Q: What does DFT-PBEsol give for a substitutional Mn impurity at the Ta site in Hf2TaAu (P4/mmm) (1 of 8 replaced)?
A: The substitution energy is -0.1 eV.

Task: estimate the SevenNet-l3i5 (machine-learned potential) result for In substituting for Sn in Zn2SnSe4 (I-42m) (1 in 5).
Answer: substitution energy 0.1 eV

Q: What does DFT (r2SCAN) give for a substitutional Pb impurity at the Te site (site 1 of 5) in Ga7Te10 (R32) (1 of 20 replaced) (remark: doubtful: it includes the strain energy of another functional's geometry)?
A: The substitution energy is 1.9 eV.

Task: estimate the MACE-MPA-0 (machine-learned potential) result for a substitutional Ni impurity at the Co site in Co2ZnGe (P4/mmm) (1 of 16 replaced).
Answer: substitution energy -0.1 eV

Q: What does SevenNet-l3i5 (machine-learned potential) give for a substitutional Pb impurity at the Si site in RbAu3Si (R3) (1 of 7 replaced)?
A: The substitution energy is 0.3 eV.

Task: estimate the DFT (LDA) result for P substituting for C (site 2 of 2) in C3N (Cmmm) (1 in 24) (remark: doubtful: it includes the strain energy of another functional's geometry).
Answer: substitution energy 3.3 eV

Q: What does DFT-PBEsol give for a substitutional Co impurity at the Pd site (site 1 of 4) in YNb2Pd9 (I4/mmm) (1 of 18 replaced)?
A: The substitution energy is 1.9 eV.

Task: estimate the hybrid DFT (HSE06) result for Ir substituting for Co in Heusler NbCo2Al (Fm-3m) (1 in 16) (remark: doubtful: it includes the strain energy of another functional's geometry).
Answer: substitution energy -1.3 eV

Task: estimate the vdW-DF-cx result for P substituting for Se in Ta2CrS5Se (Cm) (1 in 4) (remark: doubtful: it includes the strain energy of another functional's geometry).
Answer: substitution energy 1.5 eV

Task: estimate the r2SCAN+rVV10 result for a substitutional Co impurity at the Ti site in titanium trisulfide (P21/m) (1 of 8 replaced).
Answer: substitution energy 4.9 eV

Task: estimate the PET-MAD-S 1.6 (machine-learned potential) result for a substitutional Sc impurity at the Al site (site 3 of 4) in GaAl2N2P (P1) (1 of 8 replaced).
Answer: substitution energy -1.4 eV

Q: What does revTPSS give for a substitutional W impurity at the Cr site in chromium dinitride (P63/mmc) (1 of 18 replaced) (remark: doubtful: it includes the strain energy of another functional's geometry)?
A: The substitution energy is 0.7 eV.

Q: What does DFT-PBEsol give for a substitutional As impurity at the P site (9-fold site) in MgCo6P4 (P-6m2) (1 of 12 replaced)?
A: The substitution energy is 1.5 eV.

Q: What does DFT-PBEsol give for a substitutional Ba impurity at the Sr site (site 1 of 2) in SrAuP (P-6m2) (1 of 12 replaced)?
A: The substitution energy is 0.1 eV.

Task: estimate the PET-OMat-S (machine-learned potential) result for a substitutional Ga impurity at the B site in Pd13B2 (P-1) (1 of 4 replaced).
Answer: substitution energy 1.1 eV

Q: What does DFT (r2SCAN) give for a substitutional Li impurity at the Pd site (site 2 of 5) in ScNbPd14 (P4/mmm) (1 of 28 replaced)?
A: The substitution energy is -1.1 eV.

Q: What does vdW-DF2 give for Ni substituting for Ag in α′-Ag3In (Pm-3m) (1 in 24)?
A: The substitution energy is 0.5 eV.

Task: estimate the DFT (r2SCAN) result for a substitutional O impurity at the N site (site 2 of 3) in alpha-triphosphorus pentanitride (C2/c) (1 of 20 replaced).
Answer: substitution energy -0.1 eV

Task: estimate the DFT-PBEsol result for a substitutional Te impurity at the Cl site (site 1 of 3) in cesium tetrachloroaluminate (Pnma) (1 of 32 replaced).
Answer: substitution energy 3.4 eV

Q: What does PBEsol+D3(BJ) give for Ag substituting for Na in NaH3PNO3 (P63) (1 in 6) (remark: doubtful: it includes the strain energy of another functional's geometry)?
A: The substitution energy is 4.0 eV.

Q: What does DFT (r2SCAN) give for a substitutional Ta impurity at the Zr site in HfZrIr4Zn2 (P4/mmm) (1 of 4 replaced)?
A: The substitution energy is 0.7 eV.

Q: What does r2SCAN+D3(BJ) give for a substitutional C impurity at the Se site in rocksalt magnesium selenide (Fm-3m) (1 of 27 replaced) (remark: doubtful: it includes the strain energy of another functional's geometry)?
A: The substitution energy is 6.8 eV.

Task: estimate the mBEEF result for a substitutional Cd impurity at the In site in ZrNi4In (F-43m) (1 of 4 replaced) (remark: doubtful: it includes the strain energy of another functional's geometry).
Answer: substitution energy 0.3 eV

Q: What does DFT-PBEsol give for a substitutional Cl impurity at the N site in BaPdN (P42/mmc) (1 of 8 replaced)?
A: The substitution energy is -0.7 eV.

Q: What does HSE06+D3(BJ) give for a substitutional Sb impurity at the Te site in HfTaSe3Te (P3m1) (1 of 4 replaced) (remark: doubtful: it includes the strain energy of another functional's geometry)?
A: The substitution energy is 1.0 eV.

Task: estimate the DFT (r2SCAN) result for a substitutional W impurity at the vanadium site (site 1 of 2) in TaV3Mo4 (Pmmm) (1 of 12 replaced).
Answer: substitution energy 0.0 eV

Task: estimate the PET-OMat-S (machine-learned potential) result for Rh substituting for Co in TaRuCoPt (Pmmm) (1 in 8).
Answer: substitution energy -0.5 eV

Task: estimate the DFT-PBEsol result for a substitutional Sn impurity at the Ti site in ZrTi2N (Cmmm) (1 of 18 replaced).
Answer: substitution energy 1.9 eV

Task: estimate the LAK result for a substitutional Ta impurity at the Mg site (site 1 of 2) in magnesium orthosilicate (P-3m1) (1 of 8 replaced) (remark: doubtful: it includes the strain energy of another functional's geometry).
Answer: substitution energy 4.4 eV

Q: What does DFT-PBEsol give for a substitutional Tl impurity at the Hg site in ordered Cd0.5Hg0.5Te (P3m1) (1 of 9 replaced) (remark: doubtful)?
A: The substitution energy is 0.5 eV.

Q: What does r2SCAN+D3(BJ) give for a substitutional Al impurity at the B site in GaBNP (Pmc21) (1 of 8 replaced)?
A: The substitution energy is -1.0 eV.

Q: What does MACE-MPA-0 (machine-learned potential) give for a substitutional Sb impurity at the Al site in tetragonal Pt3Al (P4/mbm) (1 of 8 replaced)?
A: The substitution energy is 2.1 eV.